Simulation summary

formula; symmetry; case; method; remark; result
bare (110) face of GaAs; -; "surface Ga atom (bonded to 3 As, and to S of the adsorbate; 0.2 Å below the adsorbate-free surface's top heavy atom) beside the adsorbed product of the step H2S → SH* + H* (H2S dissociates at a bond to H), surface coverage 0.74 nm⁻²"; r2SCAN on r2SCAN+rVV10 geometries; the product may have lower forms; "ground-state q_Bader(Ga) 0.87 e; q_Bader(Ga) with the core hole (hole charge included) 0.86 e"
bare (10-10) face of GaN; -; "surface Ga atom (bonded to 3 N, and to O of the adsorbate; level with the adsorbate-free surface's top heavy atom; Ga-N 1.91 to 1.94 Å, Ga-adsorbate O 2.08 Å) beside intact adsorbed CO2, surface coverage 1.01 nm⁻²"; r2SCAN on r2SCAN+rVV10 geometries; -; "ground-state q_Bader(Ga) 1.65 e; q_Bader(Ga) with the core hole (hole charge included) 1.91 e"
beta-gallium(III) oxide; -; N–Li complex (N_O–Li_Ga), charge +3, O position with CN 3 and d(O–Ga) = 1.84–1.94 Å, plus Ga position with CN 4 and d(Ga–O) = 1.84–1.87 Å; r2SCAN; -; "Ga Bader charge (one atom, 3.0 Å from the defect center) 1.93 e; Ga Bader charge (one atom, 3.2 Å from the defect center) 1.99 e; O Bader charge (one atom, 3.2 Å from the defect center) -1.29 e; O Bader charge (one atom, 3.3 Å from the defect center) -1.31 e; Ga Bader charge (one atom, 3.3 Å from the defect center) 1.98 e; Ga Bader charge (one atom, 3.4 Å from the defect center) 1.90 e"
zinc-blende GaP; F-43m; Mg on Ga's site next to Te on P's site, charge 0, atom: Ga with 3 P at 2.33 to 2.34 Å and 1 Te at 2.61 Å, 2.6 Å from the defect; r2SCAN; -; "Ga Bader charge q (ground state) 0.76 e; Δq_Bader(Ga) relative to the pristine bulk -0.04 e"
gallium interstitial in amorphous Ru50Ti50; -; geometry-optimized from the largest cavities, site average; r2SCAN; a learned potential made the glass; "QB(Ga) at the TS of the lowest-Ea hop -0.30 e; volume assigned to gallium by Bader partitioning at the transition state of the lowest-activation-energy hop 16.0 Å^3; magnetic moment on Ga at the transition state for the lowest-energy-barrier hop 0 μB; distance between Ga and the closest neighboring atom at the saddle point of the lowest-barrier jump 2.45 Å"